{"formula": "YOAt", "sg": "P4/nmm", "xc": "r2SCAN+rVV10 shifted to the HSE06 gap", "refractive index at long wavelengths": 2.26, "electronic permittivity": 5.11, "refractive index at 589 nm": 2.35, "birefringence at long wavelengths": 0.151, "birefringence at 589 nm": 0.182, "Abbe number": 19}
{"formula": "Rb4CeTb3S8", "sg": "R-3m", "xc": "r2SCAN+rVV10 shifted to the HSE06 gap", "refractive index at long wavelengths": 2.00, "electronic permittivity": 4.01, "refractive index at 589 nm": 2.05, "birefringence at long wavelengths": 0.076, "birefringence at 589 nm": 0.088, "Abbe number": 26}
{"formula": "Pb2CdO2I2", "sg": "C2/m", "xc": "r2SCAN shifted to the HSE06 gap + SOC", "refractive index at long wavelengths": 2.43, "electronic permittivity": 5.92, "refractive index at 589 nm": 2.60, "birefringence at long wavelengths": 0.168, "birefringence at 589 nm": 0.235, "Abbe number": 10}
{"formula": "tribarium tungstate (Ba3WO6)", "sg": "P-1", "xc": "r2SCAN shifted to the HSE06 gap", "refractive index at long wavelengths": 2.01, "electronic permittivity": 4.05, "refractive index at 589 nm": 2.06, "birefringence at long wavelengths": 0.020, "birefringence at 589 nm": 0.021, "Abbe number": 27}
{"formula": "TlYSeS", "sg": "P6_3mc", "xc": "r2SCAN+rVV10 shifted to the HSE06 gap", "refractive index at long wavelengths": 2.64, "electronic permittivity": 6.98, "refractive index at 589 nm": 2.85, "birefringence at long wavelengths": 0.093, "birefringence at 589 nm": 0.112, "onset of direct absorption at 1 per μm [eV]": 3.23}
{"formula": "Cr2Ti6O15", "sg": "P-1", "xc": "r2SCAN+U shifted to the HSE06 gap", "refractive index at long wavelengths": 2.37, "electronic permittivity": 5.63, "refractive index at 589 nm": 2.49, "birefringence at long wavelengths": 0.150, "birefringence at 589 nm": 0.163, "Abbe number": 15}
{"formula": "AgCrSe2", "sg": "P63/mmc", "xc": "r2SCAN shifted to the HSE06 gap", "refractive index at long wavelengths": 2.97, "electronic permittivity": 8.84, "refractive index at 589 nm": 3.54, "birefringence at long wavelengths": 0.082, "birefringence at 589 nm": 0.161, "onset of direct absorption at 1 per μm [eV]": 1.86}
{"formula": "BaCaZnSn", "sg": "F-43m", "xc": "r2SCAN shifted to the HSE06 gap", "refractive index at long wavelengths": 7.77, "electronic permittivity": 60.4, "refractive index at 589 nm": 2.56, "onset of direct absorption at 1 per μm [eV]": 0.46, "calculated onset above band gap [eV]": 0.18, "onset of direct absorption at 10 per μm [eV]": 0.49}
{"formula": "Cs2Zr(AsO4)2", "sg": "P-3", "xc": "r2SCAN shifted to the HSE06 gap", "refractive index at long wavelengths": 1.66, "electronic permittivity": 2.77, "refractive index at 589 nm": 1.68, "birefringence at long wavelengths": 0.007, "birefringence at 589 nm": 0.007, "Abbe number": 47}
{"formula": "KYCuBr5", "sg": "C2/c", "xc": "r2SCAN+rVV10 shifted to the HSE06 gap", "refractive index at long wavelengths": 1.84, "electronic permittivity": 3.37, "refractive index at 589 nm": 1.89, "birefringence at long wavelengths": 0.040, "birefringence at 589 nm": 0.053, "Abbe number": 22}
{"formula": "C32H22CuF2N6S4", "sg": "C2/m", "xc": "r2SCAN+rVV10 shifted to the HSE06 gap", "refractive index at long wavelengths": 1.86, "electronic permittivity": 3.47, "refractive index at 589 nm": 1.97, "birefringence at long wavelengths": 0.363, "birefringence at 589 nm": 0.497, "onset of direct absorption at 1 per μm [eV]": 2.60}
{"formula": "Ag2ZrSeS2", "sg": "C2/m", "xc": "r2SCAN shifted to the HSE06 gap", "refractive index at long wavelengths": 2.84, "electronic permittivity": 8.09, "refractive index at 589 nm": 3.45, "birefringence at long wavelengths": 0.156, "birefringence at 589 nm": 0.598, "onset of direct absorption at 1 per μm [eV]": 1.84}